First-principles data

1. polar orthorhombic (Pca21) HfO2 with Ce on 6.25% of the cation sites, clamped to the polar phase's (111) plane at -1% biaxial strain, in its own lowest orientation, one quasi-random Hf30Ce2O64 cell: r²SCAN+rVV10 effective coordination number of Ce 6.7, mean bond length of Ce 2.255 Å, effective coordination number of Hf 6.8, mean bond length of Hf 2.128 Å, effective coordination number of O 3.4, mean bond length of O 2.132 Å